r²SCAN+rVV10 predicts that rutile TiO2 with 1 Ga for Ti and 1 Cl for O in 8 formula units (lowest arrangement found, stress-free, space group Cm) (remark: not checked against measurements) has an O-projected weight of the valence band edge of 0.92, a Cl-projected weight of the valence band edge of 0.07, a Ti weight at the conduction band minimum (CBM) of 0.90 and an O weight at the conduction band minimum (CBM) of 0.08.

ωB97M-V//ωB97X-D3(BJ) gives the gas-phase dissociation RuH2(CO)3⁺ (rearranged) → RuH(CO)3⁺ + H (remark: not checked against measurements) a dissociation energy at 0 K of 2.41 eV.

DFT-r2SCAN gives Pbca-HfO₂ (antipolar orthorhombic polymorph) (epitaxially strained to the (001) plane of the polar phase at -3% biaxial strain, in its own lowest-energy orientation) (remark: not checked against measurements) a short lattice constant of the pseudocubic cell of 4.879 Å, an intermediate pseudocubic lattice parameter of 5.089 Å and a longest pseudocubic axis of 5.272 Å.

B3LYP-D4/C-PCM with no outer waters gives the [Ti(C₂H₅NO₂)(OH)₃(H₂O)₂]⁺ cation in water (distorted octahedral, singlet, ligand bound by 1 carboxyl O, protonated at amine N; ligand, in any protonation state: glycinate) a highest harmonic frequency of 3825 cm-1.

G0W0@r²SCAN + r²SCAN relaxation energies gives a cerium-for-silicon substitution in disilicon dinitride oxide (Si₂ON₂) [Cmc2₁, #36] (remark: less sure for a partly filled d or f shell; the host's gap may be too narrow; a doubtful quasiparticle; not converged with the cell's size; not checked against measurements) an acceptor ionization energy (0/-1) of 3.86 eV.

PBEsol + Landauer transport gives interstitial H at the (112)[1-10] symmetric tilt grain boundary in C11b MoSi2 (1.22 solutes per nm² of boundary) (remark: the same calculation in r2SCAN missed its lab check on pure metals' clean boundaries; may not be converged; sensitive to the cell, as the crystal has few channels) a RA_doped − RA_clean of -3.2 fΩ m², a RA product of 10.5 fΩ m², a R̄ of 60.3 % and a Landauer conductance per unit area of 0.05726 ×10¹⁵ S/m².

DFT-r2SCAN predicts that heavily doped InGaZnO₄ (R3m) in which 3.1×10²¹ hydrogen atoms per cm³ replace 6.25% of the oxygen atoms (crystal with Ga and Zn in separate layers, periodic array of neutral dopants, site beside 1 Ga and 3 Zn, at the undoped r2SCAN lattice, no spin-orbit coupling) (remark: not checked against measurements) has a Fermi energy referenced to the CBM (RBA, dopant-free host, same electron density) of 1.979 eV and an electronic density of states at E_F from the undoped band structure, rigidly filled with the same number of conduction electrons of 3.4e+21 per eV per cm³.

a collision-limit estimate on ωB97M-V//PBE0-D3(BJ) predicts that the gas-phase reaction ScPh3 → ScPh2 + Ph (remark: not checked against measurements) has a log10 of an upper bound on the high-pressure rate constant in s⁻¹ at 200 °C of -18.4, a log10 of an upper bound on the high-pressure rate constant in s⁻¹ at 300 °C of -11.7 and a log10 of an upper bound on the high-pressure rate constant in s⁻¹ at 400 °C of -7.0.

DFT-r2SCAN predicts that Ge_Pt at the ISF on the (111) plane in platinum (Pt) [Fm-3m, #225] (remark: this method missed its lab check; a lower structure may be missing; may be too low, as whole planes slid) has a change in fault energy per 1% of sites, estimated for a dilute random solid solution of -41.6 mJ/m².

RPBE ΔSCF on r²SCAN+rVV10 geometries predicts that a C atom (bonded to 3 H and C; one of 2 alike) of intact adsorbed Ru(EtCp)2 on clean Ru(0001) (surface coverage 0.99 nm⁻²) (remark: its lab check passed, but had no case like this; at best metastable, as a reacted form is lower) has a C 1s core-level binding energy (CLBE, Fermi-level reference, aligned to one measured peak) of 284.99 eV.

HSE06 on r²SCAN geometries predicts that Ge-site-doped SiGe (F-43m) with 7.3×10²⁰ N atoms per cm³ (3.12% of that sublattice) (non-SOC calculation, atomically ordered alloy, regular array of charge-neutral dopants, local symmetry 3m, undoped lattice constants from r2SCAN) (remark: not checked against measurements; the conduction band edge is ill-defined) has a doping-induced shift ΔE of the lowest sublevel of the split CB edge for minority-spin electrons of -0.183 eV, a minority-spin CB edge spectral weight in the lowest split component of 39 %, an energy shift on doping of the second-lowest component of the split conduction band minimum in the minority-spin channel of 0.079 eV, a minority-spin spectral weight carried by the second-lowest level arising from the splitting of the conduction band minimum (CBM) of 25 %, a shift on doping of the third-lowest level into which the conduction band edge splits (minority spin) of 0.208 eV and a spectral weight of the third-lowest level into which the conduction band edge splits (minority spin) of 29 %.

r²SCAN+rVV10 on rescaled rev-vdW-DF2 geometries predicts that outdiffusion of atomic nitrogen at the aluminum/scandium-terminated Al₃Sc(111) surface (1.1 N/nm², most stable site at 2.15–4.3 Å depth → most stable site at depth ≤ 2.15 Å) (remark: not checked against measurements) has a zero-point-exclusive overall barrier height of 1.17 eV.

ωB97X-D3(BJ) gives the reactant complex of the gas-phase abstraction Ru(EtCp)2 + OH → Ru(cyclo[C(CH2CH2)CHCHCHCH])(EtCp) + H2O (S = 1/2) a length of the C–H bond that is cleaved in the reaction of 1.10 Å, a bond order (Mayer) of the C–H bond broken on going from reactants to products of 0.96, a distance between the O and H atoms that become bonded in the reaction of 2.70 Å and an O-H MBO (bond formed on reaction) of 0.00.

rev-vdW-DF2//r²SCAN+rVV10 predicts that the reaction N(surface) + 3/2 F2(g) → 3 F(surface) + 1/2 N2(g) on β-Si₃N₄(0001) (initially 6.0 F/nm² + 6.0 NH/nm²) after 0.7 (N → 3 F) exchanges per nm² (1.50 nm^2 surface supercell) (remark: not checked against measurements; a rebuilt layer, which a real surface needn't reach) has an average ΔE of reaction over the coverage range from zero to the present coverage of -9.58 eV.

RPBE predicts that hydrogen in an interstitial position adjacent to a substitutional phosphorus dopant in germanium (Ge) (trigonal C_3v center with net charge 0, cell parameters taken from experiment) (remark: the structure may be metastable in r2SCAN) has a length of the H–Ge bond at the defect center in a supercell of 64 lattice sites with single-k-point sampling of 1.632 Å and an average P–Ge bond length (3 bonds of the defect P, 64-site supercell, single k-point) of 2.385 Å.

LAK on r²SCAN geometries gives an In atom (bonded to 5 O; 3.40 Å from the defect) at an O vacancy holding two H (charge +2; as one H on metal and a hydroxyl; the missing O was bonded to 2 Ga and 1 Zn; nearest metals Ga at 1.8 Å, Zn at 1.9 Å, Ga at 2.0 Å, Ga at 3.2 Å and Ga at 3.4 Å) in amorphous In-Ga-Zn-O (In:Ga:Zn = 1:1:4) (remark: such values missed their lab check, which had only other elements; a learned potential made the glass; the sign means little, as η is near 1) a ¹¹⁵In nuclear quadrupole coupling constant (C_Q) of 109 MHz.